Simulation summary

When a (112̄0)-oriented W₂MoCrN₄ surface [No. 187] (4.2 Å thick film) is calculated with r2SCAN, the surface energy σ is 2.44 J m-2.
When the (001) surface of MgGa12 [Im-3] (3.9 Å film) is calculated with PET-OMat-S (machine-learned potential), the surface energy σ is 0.53 J m-2.